DFT results

crystal  space group  case  theory  result
Fe4Li21O16  C2  -  r2SCAN+U  Li–O nearest-neighbor distance 1.83 angstrom; Fe–O nearest-neighbor distance 1.89 angstrom
Ga3MnSc4  R-3m  -  DFT-r2SCAN  Im ε_inter at ħω = 0.5 eV 30; Im ε_inter at ħω = 0.75 eV 24; Im ε_inter at ħω = 1 eV 17; Im ε_inter at ħω = 1.25 eV 16; Im ε_inter at ħω = 1.5 eV 19; Im ε_inter at ħω = 2 eV 20
BiZnSr2Sb  P2_1/m  -  DFT-HSE06  calculated band gap with SOC 0.00 eV
NiSc6Sb2  P-62m  -  DFT-r2SCAN  intensity reflection coefficient at 450 nm 41 %; intensity reflection coefficient at 550 nm 40 %; intensity reflection coefficient at 633 nm 40 %; intensity reflection coefficient at 650 nm 41 %
ScAu3O6  P-1  -  DFT-r2SCAN  elastic constant C24 -17.1 GPa; elastic constant C25 9.9 GPa; elastic constant C26 -70.8 GPa; elastic constant C34 -11.0 GPa; elastic constant C35 6.0 GPa; elastic constant C36 -30.2 GPa
YRuF6  C2/m  -  r2SCAN shifted to the HSE06 gap  refractive index n (λ → ∞) 1.50; clamped-ion dielectric permittivity ε(∞) 2.26; index of refraction n for 589 nm light 1.52; long-wavelength birefringence 0.014; optical birefringence at 589 nm 0.017; threshold energy for direct absorption of 1 per micrometer 2.81 eV
Nb2RhIr5  Pbam  -  DFT-r2SCAN  mean Nb Bader volume 11.1 Å3; mean Rh Bader volume 14.4 Å3; mean Ir Bader volume 16.3 Å3
SnRb2TeS2  C2/m  119Sn Mössbauer resonance  r2SCAN+rVV10  isomer shift (IS) at the Sn site relative to CaSnO3 or SnO2 1.46 mm/s; quadrupole splitting ΔEQ of Sn 1.30 mm/s; Vzz(Sn) -14.3 ×10²¹ V/m²; EFG asymmetry parameter η at the Sn site 0.76
AgBr2Cl5  P1  -  r2SCAN+rVV10  in-plane electron effective mass 0.74 m_0; m*_DOS (electrons) 3.4 m_0; NC (300 K) 1.6e+20 per cm³; energy separation between the two lowest conduction bands 0.28 eV; effective mass of a hole (m*h) 2.1 m_0; hole mass mh along the layers 2.4 m_0
ordered Mg0.625Zn0.375  P6_3/mcm  -  DFT-r2SCAN  real permittivity ε′ at 633 nm -34; ε2 at 633 nm 17
Pd2Ni5Fe2  C2/m  -  DFT-r2SCAN  Fe–Ni nearest-neighbor distance 2.41 angstrom; Ni–Pd nearest-neighbor distance 2.53 angstrom
Sn4AlAg3Ba2  P-4m2  -  DFT-r2SCAN  Im ε_inter at ħω = 3 eV 14; Im ε_inter at ħω = 5 eV 5.6